Calculated properties

| crystal | case | method | remark | electronic energy ΔE of the product complex referenced to the free reactants [kJ mol⁻¹] |
|---|---|---|---|---|
| Al–O bond cleavage in AlF$_{2}$(H$_{2}$O)-OAl(OH)$_{2}$(H$_{2}$O) (a cluster model of Al$_{2}$O$_{3}$) by HF$_{2}$⁻ in aqueous solution | 3 extra explicit H2O, [etchant] = 1 M, incoming ligand coordinates to the metal first | ωB97M-V/SMD//B3LYP-D4 | this method missed its lab check; includes the metal's uptake of water; the metal may hold too few waters; forms with a further bridge, which can be much lower, were left out | -136.4 |
| NH$_{4}$⁺-assisted Si–Ge cleavage by aqueous HF$_{2}$⁻ in the SiH$_{2}$(GeH$_{3}$)-GeH$_{3}$ model of SiGe | explicit solvation by 3 extra waters, 1 molar etchant in preassociated form, associative channel | ωB97M-V/SMD//B3LYP-D4 | this method missed its lab check | -102.8 |
| hydrolytic cleavage of the silicon–oxygen bond of the SiO$_{2}$ model compound Si(OSiH$_{3}$)(OH)$_{2}$-OSiH$_{3}$ facilitated by aqueous H$_{2}$SO$_{4}$ | explicit solvation by 3 extra waters, 1 molar etchant in preassociated form, associative channel | ωB97M-V/SMD//B3LYP-D4 | this method missed its lab check | -25.0 |
| the aqueous oxidation of the Si-Si bond of SiH2-SiH2 in the ring SiH2(SiH2)3 (a cluster model of amorphous silicon) by HO2⁻ | 3 further explicit waters, etchant at 1 mol/L, multistep oxidation | ωB97M-V/SMD//B3LYP-D4 | this method missed its lab check | -593.6 |
| hydrolytic cleavage of the silicon–nitrogen bond of the SiCN model compound Si(OH)$_{3}$-NHCH$_{3}$ facilitated by aqueous H$_{3}$PO$_{4}$ | microsolvated by 3 extra waters, 1 mol/L etchant, associative route | ωB97M-V/SMD//B3LYP-D4 | this method missed its lab check | -163.0 |
| the aqueous cleavage of the Si-Si bond of SiH2(SiH3)-SiH3 (a cluster model of silicon) by water (helped by NH3) | 3 further explicit waters, etchant at 1 mol/L, associative path | ωB97M-V/SMD//B3LYP-D4 | this method missed its lab check | -87.1 |
| reaction of the silicon oxynitride model cluster Si(NH$_{2}$)$_{3}$-OSiH$_{3}$ with aqueous HF$_{2}$⁻ to break the Si–O bond | microsolvated by 3 extra waters, 1 mol/L etchant, associative route | ωB97M-V/SMD//B3LYP-D4 | this method missed its lab check | -90.9 |
| Si-O bond-breaking step in wet etching of Al silicate by aqueous HF plus H$_{3}$O⁺ (cluster model Si(OH)$_{3}$-OAl(OH)$_{2}$(H$_{2}$O)) | explicit solvation by 3 extra waters, 1 molar etchant in preassociated form, associative channel | ωB97M-V/SMD//B3LYP-D4 | this method missed its lab check; includes the metal's uptake of water; the metal may hold too few waters; forms with a further bridge, which can be much lower, were left out | -121.7 |
| aqueous-phase HCl attack cleaving the B–O linkage of a B(OH)$_{2}$-OSi(OH)$_{3}$ cluster representing borosilicate glass | explicit solvation by 3 extra waters, 1 molar etchant in preassociated form, associative channel | ωB97M-V/SMD//B3LYP-D4 | this method missed its lab check | 3.5 |
| Si-Ge bond-breaking step in wet etching of SiGe (modeled by the SiH$_{2}$F-GeH$_{3}$ cluster) by liquid water | extra explicit H2O: 3, medium: pure water, mechanism: associative | ωB97M-V/SMD//B3LYP-D4 | this method missed its lab check | -110.1 |
| the aqueous cleavage of the Si-O bond of Si(OH)2F-OSiH3 (a cluster model of SiO2) by H2O2 (keeping its O-O bond) | 3 further explicit waters, etchant at 1 mol/L, associative path | ωB97M-V/SMD//B3LYP-D4 | this method missed its lab check | -11.3 |
| the aqueous cleavage of the Si-O bond of Si(OH)2-O in the ring Si(OH)2O(SiH2O)2 (a cluster model of strained SiO2) by water | 3 further explicit waters, in pure water, associative path | ωB97M-V/SMD//B3LYP-D4 | this method missed its lab check | -43.2 |
| aqueous cleavage of the Si-Si bond of SiH(OSiH3)2-SiH3 (a cluster model of silicon's native oxide) by water | extra explicit H2O: 3, medium: pure water, mechanism: associative | ωB97M-V/SMD//B3LYP-D4 | this method missed its lab check | -150.9 |
| the aqueous cleavage of the Si-Si bond of Si(OH)2F-SiH3 (a cluster model of silicon) by F⁻ | 3 further explicit waters, etchant at 1 mol/L, associative path | ωB97M-V/SMD//B3LYP-D4 | this method missed its lab check | -186.6 |
| reaction Si(OH)$_{3}$-OTi(OH)$_{3}$ + HF (aqueous Si–O cleavage, Ti silicate cluster model) | microsolvated by 3 extra waters, 1 mol/L etchant, associative route | ωB97M-V/SMD//B3LYP-D4 | this method missed its lab check; includes the metal's uptake of water; the metal may hold too few waters; forms with a further bridge, which can be much lower, were left out | -55.4 |
| NH$_{2}$OH-induced Si-O bond rupture in the Si(OH)$_{2}$F-OSiH$_{3}$ cluster model of SiO$_{2}$ in aqueous media with the reagent's O as the donor atom | microsolvated by 3 extra waters, 1 mol/L etchant, associative route | ωB97M-V/SMD//B3LYP-D4 | this method missed its lab check | -54.1 |